DFT results

1. zincite (ZnO), technetium at the zinc position, charge +1, spin 2, about Cs symmetry, nucleus: Tc with 5 O at 2.05 to 2.19 Å, part of the defect and with the most spin: HSE06 (remark: transition-metal guests' couplings missed their lab check; the orbital term is left out, and may be large) isotropic hyperfine coupling constant a$_{iso}$ of ⁹⁹Tc -285 MHz, technetium-99 anisotropic hyperfine coupling b (A∥ = a + 2b) -31.9 MHz